Computed values

According to LAK on r2SCAN geometries, an O atom (bonded to 1 In, 2 Ga and 1 Zn; to 1 In, 1 Ga and 1 Zn without the defect; 2.62 Å from the defect) at interstitial H (charge -1; as a hydroxyl; nearest metals Ga at 2.4 Å, Zn at 2.4 Å, Ga at 2.6 Å, In at 2.8 Å and Zn at 2.9 Å) in amorphous In-Ga-Zn-O (In:Ga:Zn = 2:2:1) (remark: such values missed their lab check; a learned potential made the glass; it may ionize in a larger cell; metals trap two of the electrons, and in HSE06 such forms are almost never as stable as charge +1) has a ¹⁷O QCC (C_Q) of -2.96 MHz. At the LAK on r2SCAN geometries level, an O atom (of a hydroxyl; neighbours In at 2.24 Å (which has 5 O), In at 2.31 Å (5 O), In at 2.52 Å (6 O); H at 0.971 Å; 0.97 Å from the defect) at interstitial H (charge -1; as a hydroxyl; nearest metals In at 2.7 Å, In at 2.7 Å, In at 2.9 Å, In at 3.1 Å and Zn at 3.1 Å) in amorphous InZnO_x (In/Zn = 1/1) (remark: such values missed their lab check; a learned potential made the glass; it may ionize in a larger cell; metals trap two of the electrons, and in HSE06 such forms are almost never as stable as charge +1; includes a lasting rearrangement of the glass) shows a ¹⁷O QCC (C_Q) of -6.06 MHz and a η_Q of 0.54.